Computed values

- gallium chromium titanium sulfide (GaCr$_2$Ti$_2$S$_8$) (Imm2): r²SCAN ρλ product along the least favorable axis 753 ×10⁻¹⁶ Ω m², spin polarization P of the electric current -76 %
- yttrium platinum antimonide (YPt$_7$Sb$_2$) (I4/mmm): r²SCAN yttrium 4d density of states at the Fermi energy per eV per yttrium atom 0.22, platinum 5d density of states at the Fermi energy per eV per platinum atom 0.20, antimony 5s density of states at the Fermi energy per eV per antimony atom 0.033, antimony 5p density of states at the Fermi energy per eV per antimony atom 0.27
- RbHC$_4$O$_4$Cl$_6$ (C2/c): r²SCAN+rVV10 bulk elastic modulus 14 GPa
- Ba6MgCu2 (Immm): r²SCAN number of electrons in occupied 5p states per Ba atom 6.0, occupied Ba 5p band center relative to the Fermi level -14.46 eV, number of electrons in occupied 3d states per Cu atom 9.9, occupied Cu 3d band center relative to the Fermi level -2.70 eV